DFT results

According to HSEsol, monoclinic Al₅InGa₂Sb₂As₆ (#6) (-2% uniaxial strain along [010]) has a calculated bandgap energy of 1.29 eV.

According to DFT-LDA, tetragonal Zr₅SiN₈ (#82) (remark: doubtful) has an orientationally averaged effective hole mass (harmonic average) of 1.257 m0.

According to SevenNet-l3i5 (machine-learned potential), tetragonal Ge₂ZrHfO₆ (#123) has a Hill-averaged shear modulus G_H of 59.41 GPa, a Hill-averaged Young's modulus of 158.7 GPa, an elastic stiffness coefficient c11 of 237.6 GPa, an elastic stiffness coefficient c12 of 164.3 GPa, an elastic stiffness coefficient c13 of 81.79 GPa and an elastic stiffness coefficient c33 of 316.0 GPa.

At the DFT-LDA level, dhcp Mg (#194) shows a V/N of 21.7 A^3/atom.